Hg2OCl (P-1), In dopant on a Hg site (2-fold site), 1 out of 16; HSE06; calculated widest gap near the Fermi level 2.400 eV; calculated gap between filled and empty levels 0.000 eV
Y2Nb3C4 (C2/m); PBEsol; formation energy -0.59 eV per atom
ScAg8 (I4/mmm); HSE06 (remark: doubtful: it includes the strain energy of another functional's geometry); formation energy -0.05 eV per atom
Sb3Se4 (R-3m), neutral Sb vacancy defect (site 1 of 2), Se-rich environment, 49 atoms per supercell; TM (remark: doubtful: it includes the strain energy of another functional's geometry); formation energy -1.62 eV
(10-10) SmAgPb surface (P63mc), 4.2 Å thin film; PET-OMat-S (machine-learned potential); surface energy 0.91 J/m²
Ca5Pd4Ag (P4/mmm), (110) surface, 9.9 Å film; r2SCAN+SOC; calculated band gap 0.00 eV
In2GaAlAs4 (I-42m); HSE06; calculated widest gap near the Fermi level 1.176 eV; calculated gap between filled and empty levels 1.176 eV
Rh3Pt5 (I4/mmm); r2SCAN+SOC (remark: doubtful: it includes the strain energy of another functional's geometry); formation energy -0.02 eV per atom
Ti5Si3 (pentatitanium trisilicide) (P63/mcm), Co dopant on a Si site, 1 out of 12; HSE06 (remark: doubtful); substitution energy 2.93 eV
ordered Sb2S1.5Se1.5 (P21/m), neutral Sb vacancy defect (next to 3 S and 3 Se), relative to the pure elements, supercell of 40 atoms; r2SCAN+D3(BJ); formation energy 2.84 eV
La2Rh3Ni (R-3m), Ag dopant on a Rh site, 1 out of 12; PBEsol; substitution energy 0.89 eV
Sr2Ni3, (100) surface slab, ≈8 Å thick, Sr → Eu substitution at the outermost Sr sites; HISS; magnetic moment 1.89 μB per atom